Relaxed structures from a DFT study of Er on Al's site in InAl3As4 (P-43m)

They can include metastable forms and reference structures, such as a clean host or a free molecule. Learned potentials proposed many of the starting structures, and made any amorphous part.

A periodic cell (Al17As24ErIn6, charge +3, net moment 3 μB), relaxed in HSE06 with forces of up to 0.10 eV/Å left:
48
Lattice="-5.7807 -5.7807 5.7807 -5.7807 5.7807 5.7807 -5.7807 0 -11.5614" pbc="T T T"
As -7.454 1.49 -7.304
Al -8.655 -2.882 -5.871
Al -8.767 2.893 -5.797
In -11.596 -0.051 -5.711
In -5.992 -0.132 -5.656
As -9.959 -4.413 -4.509
As -10.126 1.541 -4.253
As -7.422 -1.582 -4.175
As -13.076 -1.608 -4.149
Al -2.935 0.005 -2.963
Al -5.791 -2.889 -2.866
Al -8.627 0.147 -2.908
Al -11.602 2.981 -2.927
Er -10.528 -3.893 -1.858
As -13.048 1.538 -1.574
As -10.105 4.427 -1.557
As -7.354 -4.27 -1.52
As -4.31 -1.46 -1.53
As -7.262 1.633 -1.524
As -9.867 -1.27 -1.379
In -0.149 -0.026 -0.07
In -11.591 0.087 -0.011
In -5.794 0.067 -0.045
Al -8.711 2.985 -0.044
Al -8.484 -2.744 0.128
As -10.076 -4.244 1.35
As -12.989 -1.59 1.386
As -1.591 -1.486 1.491
As -4.316 1.549 1.513
As -10.056 1.575 1.491
As -7.317 4.27 1.508
As -7.191 -1.385 1.608
Al -14.305 -0.115 2.734
Al -11.491 -2.87 2.851
Al -5.777 -2.922 2.913
Al -2.999 -0.022 2.86
Al -8.693 0.071 2.91
Al -5.837 2.878 2.911
As -7.375 -4.247 4.219
As -4.31 4.286 4.246
As -10.056 -1.464 4.259
As -4.337 -1.512 4.3
As -7.31 1.497 4.34
Al -8.697 -2.873 5.785
In -11.597 -0.028 5.788
Al -8.727 2.906 5.767
As -10.092 1.506 7.258
Al -8.702 0.018 8.66

A periodic cell (Al17As24ErIn6, charge +3, net moment 1 μB), relaxed in HSE06 with forces of up to 0.12 eV/Å left:
48
Lattice="-5.7807 -5.7807 5.7807 -5.7807 5.7807 5.7807 -5.7807 0 -11.5614" pbc="T T T"
As -10.071 -1.533 -7.267
As -7.434 1.53 -7.338
Al -8.614 -2.882 -5.838
Al -8.741 2.877 -5.791
In -6.015 -0.11 -5.668
In -11.486 -0.006 -5.749
As -9.917 -4.435 -4.507
As -7.39 -1.575 -4.161
As -10.08 1.542 -4.237
Al -2.942 -0.015 -2.956
Al -8.612 0.13 -2.873
Al -11.568 2.973 -2.915
Er -10.521 -3.94 -1.855
As -7.341 -4.272 -1.505
As -4.298 -1.485 -1.512
As -13.007 1.534 -1.54
As -7.25 1.608 -1.514
As -10.09 4.419 -1.539
As -9.888 -1.328 -1.425
In -11.549 0.044 -0.008
In -5.808 0.027 -0.037
In -0.137 -0.027 -0.037
Al -8.693 2.966 -0.035
Al -8.508 -2.73 0.114
As -10.067 -4.253 1.355
As -12.979 -1.594 1.389
As -1.562 -1.493 1.52
As -4.327 1.494 1.517
As -10.052 1.564 1.491
As -7.314 4.258 1.524
As -7.204 -1.403 1.616
Al -11.503 -2.892 2.848
Al -14.28 -0.121 2.758
Al -5.807 -2.9 2.936
Al -2.965 -0.022 2.882
Al -8.684 0.066 2.908
Al -11.558 2.88 2.92
Al -5.809 2.88 2.895
As -7.368 -4.273 4.233
As -10.094 -1.438 4.239
As -7.305 1.507 4.339
As -4.321 4.278 4.278
Al -8.809 -2.96 5.714
In -11.622 -0.022 5.796
Al -8.703 2.911 5.8
As -7.618 -1.265 7.068
As -10.127 1.529 7.26
Al -8.788 0.112 8.766

A periodic cell (Al17As24ErIn6), relaxed in DD-RSH-CAM with forces of up to 0.20 eV/Å left:
48
Lattice="-5.7807 -5.7807 5.7807 -5.7807 5.7807 5.7807 -5.7807 0 -11.5614" pbc="T T T"
As -7.298 -1.504 -10.033
As -10.09 -1.559 -7.234
As -7.465 1.346 -7.143
Al -8.603 -2.911 -5.799
In -5.761 -0.038 -5.752
Al -8.739 2.869 -5.736
As -9.885 -4.422 -4.387
As -7.27 -1.52 -4.246
As -10.082 1.489 -4.23
Er -11.566 -2.864 -2.875
Al -5.773 -2.891 -2.858
Al -2.89 -0.012 -2.879
Al -8.587 0.062 -2.874
Al -11.563 2.895 -2.881
As -7.272 -4.29 -1.492
As -4.273 -1.504 -1.487
As -13.04 1.491 -1.526
As -7.229 1.556 -1.494
As -10.039 4.271 -1.511
As -9.84 -1.364 -1.355
In -11.543 0.027 0.029
In -5.787 -0.007 0.007
Al -8.662 2.898 0.003
Al -8.587 -2.89 0.064
As -10.027 -4.289 1.498
As -13.032 -1.553 1.473
As -10.05 1.535 1.526
As -4.29 1.489 1.515
As -7.284 4.281 1.508
As -7.26 -1.484 1.565
Al -11.527 -2.893 2.86
Al -5.816 -2.895 2.941
Al -14.375 -0.062 2.886
Al -2.969 -0.066 2.914
Al -8.671 0.024 2.901
Al -5.79 2.889 2.88
As -10.078 -1.487 4.237
As -7.315 -4.289 4.305
As -7.293 1.536 4.277
As -4.288 4.258 4.266
Al -8.753 -2.891 5.742
In -11.551 -0.007 5.79
In -5.792 0.028 5.767
Al -8.677 2.898 5.803
In -5.792 5.748 5.77
As -7.495 -1.36 7.151
As -10.11 1.553 7.298
Al -8.751 0.061 8.675

A periodic cell (Al17As24ErIn6, charge -1, net moment 1 μB), relaxed in DD-RSH-CAM:
48
Lattice="-5.7807 -5.7807 5.7807 -5.7807 5.7807 5.7807 -5.7807 0 -11.5614" pbc="T T T"
As -7.297 -1.5 -10.031
As -10.088 -1.567 -7.233
As -7.47 1.353 -7.151
Al -8.602 -2.911 -5.789
In -5.762 -0.034 -5.763
In -11.563 5.772 -5.766
Al -8.741 2.872 -5.747
As -9.878 -4.398 -4.356
As -7.267 -1.518 -4.244
As -10.081 1.495 -4.229
Er -11.593 -2.868 -2.874
Al -5.771 -2.891 -2.857
Al -2.89 -0.01 -2.882
Al -8.591 0.055 -2.875
Al -11.567 2.891 -2.882
As -7.273 -4.288 -1.489
As -4.268 -1.505 -1.486
As -13.04 1.493 -1.524
As -7.233 1.558 -1.497
As -10.041 4.274 -1.519
As -9.841 -1.394 -1.384
In -11.541 -0.004 0.004
In -5.789 -0.006 0.006
Al -8.667 2.902 -0.001
Al -8.587 -2.886 0.063
As -10.029 -4.285 1.499
As -13.034 -1.563 1.469
As -10.06 1.53 1.513
As -4.285 1.492 1.514
As -7.287 4.28 1.507
As -7.262 -1.479 1.57
Al -11.528 -2.889 2.865
Al -5.817 -2.896 2.94
Al -14.366 -0.065 2.887
Al -2.968 -0.064 2.915
Al -8.673 0.036 2.899
Al -5.788 2.887 2.881
As -10.074 -1.486 4.234
As -7.313 -4.291 4.304
As -7.285 1.53 4.281
As -4.292 4.268 4.268
Al -8.745 -2.895 5.742
In -11.547 -0.007 5.789
In -5.786 0.015 5.783
Al -8.67 2.892 5.805
As -7.501 -1.366 7.161
As -10.111 1.558 7.299
Al -8.746 0.066 8.677

A periodic cell (Al17As24ErIn6, charge +2), relaxed in DD-RSH-CAM with forces of up to 0.18 eV/Å left:
48
Lattice="-5.7807 -5.7807 5.7807 -5.7807 5.7807 5.7807 -5.7807 0 -11.5614" pbc="T T T"
As -7.463 1.491 -7.301
Al -8.649 -2.883 -5.849
Al -8.767 2.881 -5.789
In -6.031 -0.119 -5.673
In -11.56 -0.019 -5.732
As -9.951 -4.417 -4.501
As -7.41 -1.587 -4.161
As -10.104 1.54 -4.247
Al -2.933 -0.001 -2.959
Al -5.792 -2.896 -2.862
Al -8.617 0.149 -2.894
Al -11.588 2.97 -2.926
Er -10.551 -3.886 -1.856
As -13.046 1.544 -1.565
As -7.344 -4.277 -1.514
As -4.305 -1.474 -1.524
As -7.254 1.623 -1.521
As -10.104 4.415 -1.546
As -9.857 -1.267 -1.369
In -0.12 -0.037 -0.068
In -11.6 0.07 -0.009
In -5.795 0.055 -0.032
Al -8.699 2.981 -0.041
Al -8.492 -2.748 0.124
As -10.077 -4.251 1.357
As -12.998 -1.596 1.402
As -1.574 -1.489 1.497
As -4.311 1.522 1.507
As -10.054 1.57 1.492
As -7.309 4.269 1.51
As -7.198 -1.4 1.613
Al -14.316 -0.108 2.74
Al -11.495 -2.871 2.855
Al -5.783 -2.915 2.926
Al -2.986 -0.029 2.871
Al -8.689 0.064 2.912
Al -5.821 2.876 2.895
As -7.369 -4.261 4.228
As -4.308 4.276 4.24
As -10.059 -1.468 4.255
As -4.316 -1.516 4.296
As -7.304 1.512 4.325
Al -8.725 -2.895 5.775
In -11.6 -0.024 5.781
Al -8.716 2.906 5.777
As -7.391 -1.468 7.263
As -10.108 1.514 7.26
Al -8.726 0.041 8.678

A periodic cell (Al17As24ErIn6, charge +4), relaxed in DD-RSH-CAM:
48
Lattice="-5.7807 -5.7807 5.7807 -5.7807 5.7807 5.7807 -5.7807 0 -11.5614" pbc="T T T"
As -7.594 1.169 -7.011
In -5.685 -0.03 -5.767
Al -8.86 -2.608 -5.616
Al -8.908 2.607 -5.527
As -7.17 -1.532 -4.251
As -13.041 4.222 -4.227
As -10.252 1.345 -4.049
As -10.826 -2.882 -3.669
Al -2.836 -0.081 -2.941
Al -8.479 0.062 -2.935
Al -11.68 2.824 -2.746
Er -12.703 -2.075 -1.696
As -9.893 -1.51 -1.68
As -15.687 -1.603 -1.519
As -4.226 -1.542 -1.547
As -7.172 1.553 -1.542
As -10.059 4.192 -1.51
As -13.259 1.524 -1.31
Al -8.61 -3.002 -0.09
In -5.718 -0.022 -0.071
In -11.444 0.194 0.043
Al -8.556 2.883 -0.025
As -12.922 -1.674 1.331
As -7.239 -1.562 1.37
As -4.218 1.472 1.445
As -9.941 -4.326 1.454
As -9.876 1.501 1.523
As -7.193 4.279 1.454
Al -5.792 -2.97 2.777
Al -8.537 -0.084 2.844
Al -2.955 -0.07 2.838
Al -5.709 2.864 2.783
Al -11.388 -2.956 2.851
Al -11.467 2.832 2.858
Al -14.105 -0.432 3.065
As -13.034 1.432 4.137
As -7.234 -4.322 4.22
As -4.343 -1.575 4.155
As -9.928 -1.544 4.23
As -7.247 1.557 4.163
In -5.693 0.109 5.578
In -5.911 5.53 5.587
Al -8.612 -2.976 5.738
In -11.494 -0.073 5.675
Al -8.607 2.883 5.712
As -7.111 -1.479 7.1
As -10.031 1.491 7.157
Al -8.704 0.12 8.622

A periodic cell (Al17As24ErIn6, charge -2), relaxed in DD-RSH-CAM with forces of up to 0.11 eV/Å left:
48
Lattice="-5.7807 -5.7807 5.7807 -5.7807 5.7807 5.7807 -5.7807 0 -11.5614" pbc="T T T"
As -10.081 -1.576 -7.253
As -7.487 1.306 -7.105
Al -8.592 -2.924 -5.804
In -5.718 -0.069 -5.765
Al -8.755 2.866 -5.76
In -11.532 -5.734 -5.743
As -9.855 -4.354 -4.31
As -7.256 -1.535 -4.261
As -10.074 1.485 -4.226
Er -11.716 -2.88 -2.902
Al -8.577 0.022 -2.888
Al -2.886 -0.022 -2.915
Al -11.583 2.876 -2.909
As -10.03 4.256 -1.561
As -7.252 -4.287 -1.507
As -9.837 -1.476 -1.457
As -4.247 -1.518 -1.507
As -13.028 1.475 -1.529
As -7.233 1.547 -1.513
Al -8.558 -2.875 0.048
In -11.516 -0.073 -0.049
In -5.774 -0.016 -0.022
Al -8.658 2.912 -0.021
As -13.035 -1.579 1.448
As -10.015 -4.275 1.48
As -1.503 -1.495 1.499
As -10.065 1.513 1.463
As -4.276 1.484 1.498
As -7.273 4.274 1.488
As -7.244 -1.472 1.56
Al -11.527 -2.885 2.851
Al -5.815 -2.911 2.927
Al -14.335 -0.076 2.875
Al -2.95 -0.063 2.897
Al -8.685 0.028 2.863
Al -11.533 2.886 2.898
Al -5.777 2.877 2.87
As -10.06 -1.505 4.218
As -7.297 1.524 4.246
As -7.307 -4.311 4.281
As -4.297 4.281 4.262
Al -8.72 -2.922 5.73
In -5.762 0.048 5.742
In -11.531 -0.021 5.763
Al -8.654 2.872 5.794
As -7.526 -1.307 7.094
As -10.116 1.558 7.279
Al -8.745 0.085 8.667

A periodic cell (Al17As24ErIn6, charge +1, net moment 1 μB), relaxed in DD-RSH-CAM with forces of up to 0.16 eV/Å left:
48
Lattice="-5.7807 -5.7807 5.7807 -5.7807 5.7807 5.7807 -5.7807 0 -11.5614" pbc="T T T"
As -7.472 1.468 -7.289
Al -8.647 -2.912 -5.842
Al -8.757 2.882 -5.794
In -6.007 -0.122 -5.677
In -11.542 -0.014 -5.739
As -9.991 -4.383 -4.479
As -7.403 -1.585 -4.167
As -10.085 1.539 -4.246
Al -2.93 0.013 -2.956
Al -5.791 -2.888 -2.853
Al -8.624 0.127 -2.871
Al -11.579 2.95 -2.913
Er -10.574 -3.861 -1.885
As -13.041 1.529 -1.557
As -7.365 -4.266 -1.518
As -4.301 -1.471 -1.52
As -7.252 1.616 -1.512
As -10.09 4.403 -1.547
As -9.917 -1.287 -1.407
In -5.795 0.046 -0.028
In -11.574 0.08 0.016
Al -8.7 2.974 -0.026
Al -8.531 -2.698 0.102
As -10.073 -4.253 1.366
As -12.99 -1.596 1.405
As -1.557 -1.495 1.501
As -4.307 1.513 1.503
As -10.065 1.576 1.506
As -7.304 4.276 1.51
As -7.202 -1.406 1.617
Al -14.344 -0.091 2.692
Al -11.5 -2.877 2.854
Al -5.786 -2.911 2.93
Al -2.981 -0.041 2.871
Al -8.687 0.074 2.911
Al -5.806 2.879 2.887
As -7.356 -4.271 4.241
As -4.313 4.273 4.245
As -10.06 -1.462 4.253
As -4.303 -1.529 4.3
As -7.293 1.517 4.323
In -5.873 5.734 5.713
Al -8.724 -2.901 5.766
In -11.611 -0.008 5.771
Al -8.708 2.91 5.78
As -7.406 -1.447 7.236
As -10.105 1.516 7.263
Al -8.723 0.033 8.682

A periodic cell (Al17As24ErIn6, charge +3, net moment 3 μB), relaxed in DD-RSH-CAM:
48
Lattice="-5.7807 -5.7807 5.7807 -5.7807 5.7807 5.7807 -5.7807 0 -11.5614" pbc="T T T"
As -7.464 1.492 -7.307
Al -8.652 -2.881 -5.877
Al -8.771 2.893 -5.796
In -11.606 -0.06 -5.701
In -6 -0.134 -5.652
As -9.954 -4.415 -4.521
As -10.129 1.541 -4.252
As -7.43 -1.588 -4.169
As -13.066 -1.632 -4.124
Al -2.937 0.005 -2.964
Al -5.793 -2.891 -2.864
Al -8.624 0.153 -2.909
Al -11.6 2.985 -2.926
Er -10.527 -3.888 -1.864
As -13.048 1.538 -1.58
As -10.103 4.432 -1.557
As -7.356 -4.271 -1.519
As -4.309 -1.461 -1.53
As -7.261 1.64 -1.525
As -9.861 -1.259 -1.377
In -0.152 -0.026 -0.074
In -11.595 0.089 -0.009
In -5.796 0.068 -0.045
Al -8.713 2.987 -0.046
Al -8.481 -2.74 0.128
As -10.073 -4.246 1.345
As -12.988 -1.596 1.385
As -1.593 -1.486 1.492
As -10.055 1.577 1.493
As -4.312 1.554 1.513
As -7.319 4.268 1.509
As -7.188 -1.384 1.613
Al -14.304 -0.115 2.729
Al -11.486 -2.872 2.848
Al -5.776 -2.923 2.915
Al -3.004 -0.025 2.859
Al -8.693 0.071 2.911
Al -5.838 2.878 2.912
As -7.38 -4.244 4.217
As -4.307 4.286 4.241
As -10.054 -1.465 4.258
As -4.34 -1.51 4.302
As -7.309 1.496 4.341
Al -8.691 -2.866 5.788
In -11.597 -0.029 5.788
Al -8.727 2.905 5.767
As -10.091 1.507 7.259
Al -8.697 0.014 8.653

A periodic cell (Al17As24ErIn6, charge +3, net moment 1 μB), relaxed in DD-RSH-CAM:
48
Lattice="-5.7807 -5.7807 5.7807 -5.7807 5.7807 5.7807 -5.7807 0 -11.5614" pbc="T T T"
As -7.484 1.574 -7.378
Al -8.646 -2.877 -5.882
Al -8.776 2.907 -5.779
In -11.544 -0.066 -5.688
In -6.001 -0.11 -5.676
As -9.942 -4.416 -4.528
As -10.101 1.541 -4.252
As -7.43 -1.573 -4.179
Al -2.944 -0.005 -2.962
Al -5.801 -2.894 -2.874
Al -8.618 0.16 -2.893
Al -11.582 2.977 -2.931
Al -14.495 0.024 -2.844
Er -10.548 -3.874 -1.889
As -13.027 1.546 -1.566
As -10.104 4.427 -1.556
As -7.348 -4.281 -1.515
As -4.313 -1.484 -1.528
As -7.255 1.633 -1.528
As -9.873 -1.273 -1.393
In -0.164 -0.018 -0.065
In -5.812 0.047 -0.044
In -11.597 0.075 -0.009
Al -8.7 2.982 -0.04
Al -8.494 -2.75 0.112
As -10.075 -4.244 1.349
As -12.978 -1.591 1.406
As -1.581 -1.49 1.498
As -4.345 1.519 1.502
As -10.048 1.565 1.496
As -7.313 4.262 1.525
As -7.194 -1.408 1.606
Al -14.308 -0.106 2.742
Al -3 -0.018 2.836
Al -11.477 -2.872 2.87
Al -5.777 -2.925 2.921
Al -8.679 0.059 2.914
Al -5.82 2.878 2.915
As -7.379 -4.256 4.216
As -10.042 -1.458 4.277
As -4.304 -1.496 4.284
As -4.321 4.296 4.277
As -7.3 1.493 4.352
Al -8.725 -2.933 5.797
In -11.603 -0.028 5.789
Al -8.72 2.9 5.784
As -7.372 -1.545 7.338
As -10.086 1.492 7.267
